First-principles data

crystal, symmetry, functional, remark, highest phonon wavenumber at q = 0 (without LO–TO splitting) [cm-1]
Sn5SSe4, I4/mmm, SevenNet-l3i5 (machine-learned potential), without LO-TO splitting, 162